Computed values

Crystal & Space group & System & Functional & Remark & Result \\
\hline
one He atom on free-standing monolayer 1H-WS2 with two S vacancies, one in each face and as close as they can be & - & - & RPBE-D3(0) on r²SCAN+rVV10 geometries & r2SCAN+rVV10 missed its lab check on the few such cases measured; bonds of the sheet break open; partly strain, at r2SCAN+rVV10's lattice constant & energy relative to the free gas (at the transition state for passing through) 4.93 eV; barrier to pass through the sheet from its physisorption well 4.97 eV \\
the third transition state in the aqueous cleavage of the Si-N bond of Si(NH2)3-NHSi(OH)3 (a cluster model of silicon nitride) by H3PO4 & - & 3 further explicit waters, etchant at 1 mol/L, associative path; at this point: H transfer & B3LYP-D4/C-PCM & - & Si-N distance (bond to the leaving group) 1.996 Å; magnitude of the imaginary frequency 905 cm-1 \\
Ru & P63/mmc & Al-C pair (Al on Ru's site and interstitial C), 96-site supercell, 2.07 Å apart, sharing 2 host neighbours, C beside 5 Ru & PBEsol on rescaled r²SCAN geometries & not checked against measurements; the interaction reaches far, so further shells and periodic images may matter & binding energy (positive if they attract) 0.083 eV \\
low-cristobalite SiO$_{2}$(101) (single-silanol coverage: 4.9 nm⁻²) & - & band of the bend of OH bonded to Mo (mixed with the bend of OH bonded to Si; one mode per cell) at the reacting site after the step O-MoCl4* + H2O → O-MoCl3(OH)* + HCl (earlier: MoCl5 binds at O-H and loses Cl as HCl), 1.6 nm² cell & rev-vdW-DF2 & not checked against measurements; the product may have lower forms & infrared intensity (per cell, field normal to the surface) 29 km/mol \\
amorphous In-Ga-Zn oxide (In:Ga:Zn = 1:1:2) & - & O vacancy (charge +1; the missing O was bonded to 1 In, 1 Ga and 2 Zn; nearest metals Zn at 1.8 Å, In at 2.0 Å, Zn at 2.3 Å, Ga at 2.5 Å and Zn at 3.2 Å) & HSE06 hybrid DFT & not checked against measurements; a learned potential made the glass; it may ionize in a larger cell & energy relative to the mean of the two neighbouring charge states (positive if this form is never stable) 0.36 eV \\
pristine (100) face of TiN & - & ordered monolayer of the phosphonic acid C12H27O3P (R-PO(OH)2 → RPO3H* + ½ H2, R = dodecyl), 3.2 molecules per nm², 2 per cell & BEEF-vdW on rev-vdW-DF2 geometries & this kind of calculation missed its lab check; such changes were mostly too negative & change in work function on coating 0.44 eV \\
gas-phase reaction MoO2Br2 + SiH(NH2)3 → MoH(O)2Br + SiBr(NH2)3 & - & second reactant: a molecular model of a hydride on nitride; surface modeled: silicon nitride & transition-state theory with Eckart tunneling on r²SCAN-D4//ωB97X-D3(BJ) (ωB97X-V for some structures) & not checked against measurements; another of the model's groups binds in the highest saddle, which may lie too low & log10 of the rate constant in cm³ molecule⁻¹ s⁻¹ (100 °C, high-pressure limit) -20.0; log10 of the rate constant in cm³ molecule⁻¹ s⁻¹ (200 °C, high-pressure limit) -19.2; log10 of the rate constant in cm³ molecule⁻¹ s⁻¹ (300 °C, high-pressure limit) -18.7; log10 of the rate constant in cm³ molecule⁻¹ s⁻¹ (400 °C, high-pressure limit) -18.4 \\
SiO$_{2}$/Si(001) stack (structure 3) & - & O atom (bonded to 2 Si at 1.65 to 1.66 Å with an angle of 156°; 1.9 Å from the defect's centre; at the interface) at a Si vacancy (charge 0; 0.6 Å into the Si from the interface) in a stack & r²SCAN ΔSCF on HSE06 geometries & atoms' shifts narrowly missed their lab check; one small model of the interface; includes a wider rearrangement of the stack; atoms move off their sites & core-level O 1s binding-energy shift (relative to the same atom without the defect) 0.12 eV \\
tetragonal Al$_{3}$Hf & I4/mmm & hop of a host Al atom into an adjacent Al vacancy, 2.96 Å jump with fractional vector 0, -0.5, 0.25, from the 2b Al site to the 4d Al site, D022 structure & r²SCAN + a wind-force scattering model & this method missed its lab check; the scattering model may not suit this case; its sign is often wrong in transition metals & electron-wind coefficient K, the wind's effective charge times the resistivity (negative if pushed along the electron flow) (current along the jump) -282 μΩ cm; electron-wind coefficient K, the wind's effective charge times the resistivity (negative if pushed along the electron flow) (current along c) -303 μΩ cm; electron-wind coefficient K, the wind's effective charge times the resistivity (negative if pushed along the electron flow) (current across c) -255 μΩ cm \\
monoclinic ordered Hf$_{0.5}$Zr$_{0.5}$O$_{2}$ & Pc & complex of interstitial hydrogen and hafnium-site titanium, an ordered alloy, in its lowest form at each charge & HSE06 hybrid DFT & the supercell may bias an open shell's anisotropy; not checked against measurements & change in formation energy at a hydrostatic volume change of -1.5% (charge -2, Fermi level at the valence band top) 54 meV; change in formation energy at a hydrostatic volume change of +1.5% (charge -2, Fermi level at the valence band top) -55 meV; change in formation energy at -2% biaxial strain in the (001) plane (charge -2, Fermi level at the valence band top) -54 meV; change in formation energy at +2% biaxial strain in the (001) plane (charge -2, Fermi level at the valence band top) -40 meV; change in formation energy at -1% strain under uniaxial stress along [100] (charge -2, Fermi level at the valence band top) -72 meV; change in formation energy at +1% strain under uniaxial stress along [100] (charge -2, Fermi level at the valence band top) 55 meV \\
orthorhombic Hf0.5Zr0.5O2 between TiN(111) electrodes with 5.6 more O per nm² & - & model's 39 Ti atoms bonded to three N and three O in the electrode in a stack & PBEsol on r²SCAN geometries & atoms' shifts narrowly missed their lab check; one small model of the interface; the oxide has a head-to-head domain wall & mean initial-state Ti 2p binding-energy shift (relative to the mean line inside the electrode) 0.05 eV; lowest initial-state Ti 2p binding-energy shift (relative to the mean line inside the electrode) -0.04 eV; highest initial-state Ti 2p binding-energy shift (relative to the mean line inside the electrode) 0.24 eV \\
cubic Ta & Im-3m & unsupported (110) film with a thickness of 1.17 nm, made, 5 atomic layers, with 6.5 Cl atoms/nm² adsorbed in an ordered layer on the top face, 300 K, current along [001] & RPBE on rescaled r²SCAN geometries & not checked against measurements & ballistic conductance per width (Fermi level shifted by -0.2 eV) 22.3 G₀/nm; ballistic conductance per width (Fermi level shifted by -0.1 eV) 21.5 G₀/nm; ballistic conductance per width (Fermi level shifted by +0.1 eV) 19.8 G₀/nm; ballistic conductance per width (Fermi level shifted by +0.2 eV) 19.1 G₀/nm \\
adsorbed SiH$_{3}$OC(CH$_{3}$)(CHC(CH$_{3}$)(O)) on Rh(211) & - & - & rev-vdW-DF2 & a lower, chelated state may have been missed & shortest bond from adsorbate C to surface Rh 2.10 Å; shortest bond from adsorbate O to surface Rh 2.08 Å; longest C-C bond length within the adsorbate 1.51 Å; longest C-O bond length within the adsorbate 1.44 Å; O-Si bond length within the adsorbate 1.70 Å; longest Si-H bond length within the adsorbate 1.49 Å \\
HfO$_{2}$ in the polar orthorhombic Pca2_1 structure with La replacing 6.25% and Sc replacing 6.25% of the cations, charge-balanced by vacancies on 3.12% of the O sites & - & stress-free, one quasi-random Hf28La2Sc2O62 cell, single domain, axis 1 the long one and 3 along the polarization as counted from fluorite & GGA-PBEsol & not checked against measurements & piezoelectric constant e33 -1.41 C/m²; piezoelectric constant e31 -1.23 C/m²; piezoelectric constant e32 -1.55 C/m²; piezoelectric constant e15 -0.18 C/m²; piezoelectric constant e24 0.54 C/m² \\
α-Al$_{2}$O$_{3}$ & - & interstitial hydrogen, charge -1 & HSE06 hybrid DFT & - & distance from H to Al (the 2 nearest Al) 1.65 Å; stretching force constant between H and Al (the 2 nearest Al) 4.7 eV/Å²; distance from H to O (the 6 nearest O) 2.12 Å; stretching force constant between H and O (the 6 nearest O) 4.5 eV/Å² \\
CH$_{3}$ adspecies on the Si termination of CoSi$_{2}$(111) & - & - & r²SCAN+rVV10//rev-vdW-DF2 & the same calculation in rev-vdW-DF2 missed its lab check on binding energies & harmonic free energy of adsorption at 10 Pa (200 °C) -1.08 eV; harmonic free energy of adsorption at 10 Pa (300 °C) -0.85 eV; harmonic free energy of adsorption at 10 Pa (400 °C) -0.61 eV \\